r²SCAN+DMFT at 600 K with a fixed double counting, paramagnetic predicts that hexagonal NbVN<sub>2</sub> [P6<sub>3</sub>/mmc] (double counting: fixed, bands: r2scan, kelvin: 600) has a paramagnet's gap by DMFT of 0.0 eV and a paramagnet's largest lasting local moment along one axis by DMFT of 0.93 μB.
r2SCAN meta-GGA predicts that triclinic Cu<sub>2</sub>RuO<sub>6</sub> [P-1] has a formation energy of -0.7 eV per atom.
r2SCAN meta-GGA predicts that Pt3AgO [P21/c] has a volume of 15 Å³ per atom.
r2SCAN meta-GGA gives hexagonal Ti<sub>6</sub>Fe<sub>7</sub>Zn<sub>5</sub> [P6<sub>3</sub>/mmc] a shear modulus of 80 GPa and a Young's modulus of 200 GPa.
r2SCAN meta-GGA predicts that Y2CoVN4 [P-1] has a formation energy of -1.3 eV per atom.
r²SCAN+rVV10 predicts that orthorhombic ordered Ge<sub>0.5</sub>Si<sub>0.5</sub>Se<sub>2</sub> [Aea2] has a volume of 27 Å³ per atom.
r²SCAN+rVV10 predicts that Zr2Se5 [Pmmn] has a volume of 26 Å³ per atom.
r2SCAN meta-GGA gives monoclinic PdRu<sub>2</sub>O<sub>4</sub> [Pm] a calculated band gap of 0.0 eV.
r²SCAN+U gives monoclinic CuFeRu<sub>2</sub>O<sub>6</sub> [C2/m] a largest atomic moment of 3.73 μB, a magnetisation of 0.00 T, a size of the spin polarisation at Fermi level of 0.00 % and a lead of parallel spins over the best other order of -43 meV per magnetic atom.
r2SCAN meta-GGA gives orthorhombic Mn<sub>3</sub>ReN<sub>4</sub> [I222] (remark: the magnetic order is undecided) a net magnetic moment of 0.0 μB per atom.
r2SCAN meta-GGA gives trigonal Mn<sub>4</sub>SiB (01-12) [P3m1] a surface energy of 1.5 J/m².
r2SCAN meta-GGA predicts that tetragonal Cu<sub>2</sub>Sc<sub>3</sub>S<sub>3</sub> (001) [I4/mmm] has a surface energy of 0.4 J/m².